Computed values

At the MACE-MPA-0+D3(BJ) (machine-learned potential) level, the Bi_Se defect (site 3 of 4) in Cd5HgSe6 (space group R3, No. 146) (1 out of 12) shows a ΔE_sub of 1.93 eV.

At the HSE06 level, a CuGe2As3(010) slab (space group Imm2, No. 44) (thickness t = 17.7 Å) (remark: doubtful) shows a vacuum work function of 4.69 eV.

According to r2SCAN, a (110)-oriented film of GdPtSi (about 7 Å thick, with nickel in place of the outermost platinum) has a vacuum work function of 3.70 eV.

At the vdW-DF-C09 level, ScInSnF6 (space group P3, No. 143) shows a bulk modulus B of 29 GPa.

According to r2SCAN, a Sr4S3(10-11) slab (space group R-3m, No. 166) (thickness t = 3.6 Å) has a D(E) averaged from about 0.2 eV below to about 0.2 eV above EF of 0.395 states/eV per atom.

Experiment gives NiPt (disordered, Fm-3m) a saturation moment per atom of 0.25 μB (disordered, vibrating sample magnetometer). According to LDA, NiPt (space group I4_1/amd, No. 141) has a total magnetic moment per atom of 0.45 μ_B/atom.

At the SevenNet-0 (machine-learned potential) level, Pt2NiCuAl6 (space group P3m1) shows a lowest ω_opt(Γ) (< 0 if imaginary) of 48.89 cm^-1.

According to PBEsol, a La3Rh2AgIn3(10-10) slab (space group P-62m, No. 189) (thickness t = 6.5 Å) has an E_surf of 1.12 J m-2.

At the vdW-DF-C09 level, the neutral Au_Sc defect (14-fold site) in MgSc3Au2 (space group P4/mmm, No. 123) (calculated in a cell of 54 atoms) shows a D(E) averaged from about 0.4 eV below to about 0.4 eV above EF of 0.835 states/eV per atom.

At the HSE06 level, a NaAuC2(110) slab (space group P4/mmm, No. 123) (thickness t = 7.9 Å) shows an electron affinity (EA) of 3.58 eV.

According to vdW-DF-C09, the neutral V_Se defect in Ta2InSe2S2 (space group Cm, No. 8) (35-atom supercell, elemental reference states) (remark: doubtful: it includes the strain energy of another functional's geometry) has a defect formation enthalpy ΔHf of 3.63 eV.

At the PBEsol level, a Ge3Si(010) slab (space group P2_1/m, No. 11) (11.8 Å layer with hydrogen surface passivation) shows an E_surf with the bulk solid and H2 molecules as reference states of 0.295 J m-2.

At the optB88-vdW level, the neutral Al_Ge defect in CaAl3Ge (space group P1, No. 1) (25-atom supercell, elemental reference states) (remark: doubtful: it includes the strain energy of another functional's geometry) shows a defect formation enthalpy ΔHf of -0.02 eV.

At the PBEsol level, the Pt_Al defect in magnesium aluminate (MgAl2O4) (space group I4_1/amd, No. 141) (1 out of 8) shows a calculated widest gap in the density of states around EF of 1.473 eV and a calculated highest occupied to lowest unoccupied eigenvalue gap of 0.213 eV.

According to PBEsol+DMFT, MnFe3Sn2F12 (space group C2, No. 5) has a largest persistent d-electron local moment in the paramagnet of 4.911 μB and a largest instantaneous d-shell magnetic moment of 4.919 μB.

According to MS-B86bl, Hf substituting for V in CoVO4 (space group C2/m) (1 in 6) has a net spin magnetization integrated over the cell of 1 μB and a highest spin moment of any atom of 0.681 μB.